Simulation summary

| Formula | Symmetry | Method | Heat of formation [eV/atom] |
|---|---|---|---|
| LiSr$_{2}$NSe | P4/mmm | LDA | -1.47 |
| Hf4AlC2As | P-6m2 | PBEsol | -0.87 |